TiAsTe4 (C2/m, #12)
functional: r2SCAN+rVV10
plasma frequency: 3.17 eV
rms Fermi velocity: 4.95 ×10⁵ m/s
resistivity times mean free path: 26.2 ×10⁻¹⁶ Ω m²
lowest plasma frequency: 2.41 eV
highest plasma frequency: 4.01 eV
resistivity times mean free path along best axis: 17.1 ×10⁻¹⁶ Ω m²

Ca5Mg (Cmmm, #65)
functional: r²SCAN
plasma frequency: 3.78 eV
rms Fermi velocity: 4.45 ×10⁵ m/s
resistivity times mean free path: 16.6 ×10⁻¹⁶ Ω m²
lowest plasma frequency: 3.50 eV
highest plasma frequency: 3.99 eV
resistivity times mean free path along best axis: 15.1 ×10⁻¹⁶ Ω m²

Ba2FeIr3O12 (R-3m, #166)
functional: r²SCAN
plasma frequency: 1.26 eV
rms Fermi velocity: 1.88 ×10⁵ m/s
resistivity times mean free path: 62.9 ×10⁻¹⁶ Ω m²
lowest plasma frequency: 1.17 eV
highest plasma frequency: 1.43 eV
resistivity times mean free path along best axis: 50.5 ×10⁻¹⁶ Ω m²

LaPd2B2C (I4/mmm, #139)
functional: r²SCAN
plasma frequency: 4.75 eV
rms Fermi velocity: 6.04 ×10⁵ m/s
resistivity times mean free path: 13.5 ×10⁻¹⁶ Ω m²
lowest plasma frequency: 4.09 eV
highest plasma frequency: 5.05 eV
resistivity times mean free path along best axis: 11.6 ×10⁻¹⁶ Ω m²

Mg6InGa5 (Immm, #71)
functional: r²SCAN
plasma frequency: 8.82 eV
rms Fermi velocity: 13.3 ×10⁵ m/s
resistivity times mean free path: 8.84 ×10⁻¹⁶ Ω m²
lowest plasma frequency: 8.18 eV
highest plasma frequency: 9.18 eV
resistivity times mean free path along best axis: 8.35 ×10⁻¹⁶ Ω m²

Cs2NaNiBr6 (P-3m1, #164)
functional: r2SCAN+U+rVV10
plasma frequency: 1.09 eV
rms Fermi velocity: 2.53 ×10⁵ m/s
resistivity times mean free path: 108 ×10⁻¹⁶ Ω m²
lowest plasma frequency: 0.10 eV
highest plasma frequency: 1.33 eV
resistivity times mean free path along best axis: 72.6 ×10⁻¹⁶ Ω m²

ZrNb4S8 (P63/mmc, #194)
functional: r²SCAN
plasma frequency: 0.40 eV
rms Fermi velocity: 1.76 ×10⁵ m/s
resistivity times mean free path: 730 ×10⁻¹⁶ Ω m²
lowest plasma frequency: 0.38 eV
highest plasma frequency: 0.41 eV
resistivity times mean free path along best axis: 694 ×10⁻¹⁶ Ω m²

Ba2Ir3CuSb4 (P-4m2, #115)
functional: r²SCAN
plasma frequency: 3.94 eV
rms Fermi velocity: 5.29 ×10⁵ m/s
resistivity times mean free path: 17.3 ×10⁻¹⁶ Ω m²
lowest plasma frequency: 2.78 eV
highest plasma frequency: 4.40 eV
resistivity times mean free path along best axis: 13.7 ×10⁻¹⁶ Ω m²

CoNi12Rh3 (P4/mmm)
functional: r²SCAN
plasma frequency: 5.45 eV
rms Fermi velocity: 3.51 ×10⁵ m/s
resistivity times mean free path: 7.38 ×10⁻¹⁶ Ω m²
lowest plasma frequency: 5.24 eV
highest plasma frequency: 5.56 eV
resistivity times mean free path along best axis: 7.00 ×10⁻¹⁶ Ω m²

Ti4Zn2In3 (C2/m, #12)
functional: r²SCAN
plasma frequency: 2.01 eV
rms Fermi velocity: 2.73 ×10⁵ m/s
resistivity times mean free path: 35.8 ×10⁻¹⁶ Ω m²
lowest plasma frequency: 1.38 eV
highest plasma frequency: 2.44 eV
resistivity times mean free path along best axis: 25.2 ×10⁻¹⁶ Ω m²

La2Pt6GaB (I4mm, #107)
functional: r²SCAN
plasma frequency: 3.59 eV
rms Fermi velocity: 7.86 ×10⁵ m/s
resistivity times mean free path: 31.1 ×10⁻¹⁶ Ω m²
lowest plasma frequency: 3.56 eV
highest plasma frequency: 3.66 eV
resistivity times mean free path along best axis: 29.0 ×10⁻¹⁶ Ω m²

ZrNiAl-type ErPdAl
functional: r²SCAN
plasma frequency: 4.48 eV
rms Fermi velocity: 4.97 ×10⁵ m/s
resistivity times mean free path: 13.0 ×10⁻¹⁶ Ω m²
lowest plasma frequency: 3.75 eV
highest plasma frequency: 5.67 eV
resistivity times mean free path along best axis: 8.33 ×10⁻¹⁶ Ω m²